Computed values

crystal, space group, system, functional, remark, calculated band gap [eV]
Rb3CuI2, Immm, -, DD-RSH-CAM, -, 3.67
Cu2InYO4, No. 166, 1 + 1 superlattice, r2SCAN, -, 0.92
ZrHf2SSe5, No. 8, -, HSE06+D3, -, 1.20
Cs5H4F, No. 166, -, HSE06, -, 3.49
PtSeSO8, No. 8, +0.8% biaxial strain in the (010) plane, rev-vdW-DF2, -, 1.66
Ge3S2Se2Te2, No. 156, on the lattice of Sn3S2Se2Te2, HSE06, -, 0.00
CaMg5P4, P-3m1, -, HSE06, -, 1.95
La2Fe2Si2C, C2/m, -, HSE06, -, 0.00
CaSrNI, No. 164, -, HSE06, -, 3.02
Ga3Al2P3Sb2, R3m, -, r2SCAN+rVV10, doubtful: the gap is so narrow that the bands may be crossed or inverted, 0.07
antifluorite disodium selenide, No. 225, -, HSE06@PBE, -, 2.93
BaSrTiSeS3, P21, -, HSE06, -, 3.10
Cu2LaSrP2, No. 164, on the lattice of SrLaPt2P2, HSE06, -, 0.00
Sr3SSe2, No. 164, -, GW (G0W0 from HSE06), -, 4.07
IrBa2H5, No. 107, -, HSE12s, -, 0.68
CuRb2KO2, No. 139, -, r2SCAN, -, 1.42